Computed values

r²SCAN gives beta-Cr2P2O7 (remark: not the ground state) a mean distance from the Cr site to its 6 nearest neighbours of 2.246 Å.

r2SCAN+rVV10 predicts that Fe2CrI6 (space group C2/m) has a mean distance from the Cr site to its 6 nearest neighbours of 2.867 Å.